NbTa4HfC6 (space group P3m1, #156) by rSCAN → calculated band gap 0.00 eV
ZrTiTe4 (space group C2/m), +2.4% uniaxial strain along [100] by HSE06+D3(BJ) → calculated band gap 0.00 eV
NbTaCN (space group Pmm2, #25) by HSE12 → calculated band gap 0.00 eV
Al4Ga2N5P (space group P3m1, #156), +2.25% (11-20) biaxial strain by optB88-vdW → calculated band gap 0.00 eV
ZrMgSiO5 (space group Cc, #9) by r2SCAN → calculated band gap 4.90 eV
Hf2InC MAX phase (space group P63/mmc), at 16 GPa by HISS → calculated band gap 0.00 eV; vs lab value: Hf2InC (211 MAX phase, P63/mmc) at ambient pressure: band gap 0 eV (a metal, no gap)
CoTa2 (space group I4/mcm, #140) by HSEsol → calculated band gap 0.00 eV; vs lab value: band gap 0 eV (C16, a metal, no gap)
AlGaAs2 (space group R3m, #160), lattice parameters set to GaAlP2 values by vdW-DF-cx → calculated band gap 0.15 eV
LuSb2O4Cl (space group P4/mmm, #123) by r2SCANh+SOC → calculated band gap 1.82 eV
RbTlTeSe4 (space group Cm), on the lattice of KTlTeSe4 by HSE06 → calculated band gap 1.33 eV
rock salt BaTe (space group Fm-3m, #225) by GLLB-SC → calculated band gap 3.31 eV
Sc4Ba4AsP3 (space group I4mm, #107) by HISS → calculated band gap 0.00 eV